Calculated properties

According to PET-OMAD-S (machine-learned potential), Al₅Cu₆Ta (Cmmm, no. 65) (under biaxial strain of +2.4% in the (001) plane, other dimensions fixed) (remark: doubtful: it relaxed to a cell whose proportions differ from the given one's by over 8%) has an energy relative to the unstrained cell of 11.79 meV/atom and a mean in-plane stress, positive in tension of 5.604 GPa.
At the DFT-LDA level, HfFePd6 (P4/mmm) (-0.8% biaxial strain in the (001) plane) shows an energy relative to the unstrained cell of 1.508 meV/atom and a mean in-plane stress, positive in tension of -2.203 GPa.
At the HISS level, Cu₃CS₄ (I4̄2m, no. 121) ([001] axis strained uniaxially by -1%) shows an energy relative to the unstrained cell of 0.321 meV/atom and a uniaxial stress, positive in tension of -0.753 GPa.
At the SevenNet-l3i5 (machine-learned potential) level, Zn₃Ni₂Nb₂ (C2/m, no. 12) ([010] axis strained uniaxially by -2%) shows an energy relative to the unstrained cell of 1.153 meV/atom and a uniaxial stress, positive in tension of -1.194 GPa.
According to PET-MAD-S 1.6 (machine-learned potential), SnZnP₁₄ (Pnma, no. 62) ([010] axis strained uniaxially by -1.5%) has an energy relative to the unstrained cell of 2.599 meV/atom and a uniaxial stress, positive in tension of -2.533 GPa.
At the DFT (r2SCAN) level, cubic barium disilicide ((001) biaxial strain, ε = -0.75%) shows an energy relative to the unstrained cell of 0.980 meV/atom and a mean in-plane stress, positive in tension of -0.776 GPa.
At the DFT (PBEsol) level, H-type lanthanum disilicate (P1̄, no. 2) ([010] axis strained uniaxially by +0.8%) shows an energy relative to the unstrained cell of 0.368 meV/atom and a uniaxial stress, positive in tension of 1.127 GPa.
At the PET-OMAD-S (machine-learned potential) level, V3Mo4 (I4/mmm) (+1.5% biaxial strain in the (110) plane) shows an energy relative to the unstrained cell of 5.201 meV/atom and a mean in-plane stress, positive in tension of 3.820 GPa.